At the r²SCAN with spin–orbit coupling level, La<sub>2</sub>AgGaTe<sub>5</sub> (space group No. 36) shows a r2SCAN band gap with spin-orbit coupling of 0.55 eV.
According to r²SCAN with spin–orbit coupling, B<sub>3</sub>N<sub>3</sub>Cl<sub>6</sub> (space group No. 146) has a r2SCAN band gap with spin-orbit coupling of 2.93 eV.
At the r²SCAN with spin–orbit coupling level, Li<sub>2</sub>(BH<sub>4</sub>)(NH<sub>2</sub>) (space group No. 148) shows a r2SCAN band gap with spin-orbit coupling of 4.80 eV.
According to r²SCAN with spin–orbit coupling, CaZn<sub>2</sub>Ti<sub>8</sub>O<sub>19</sub> (space group No. 1) has a r2SCAN band gap with spin-orbit coupling of 3.04 eV.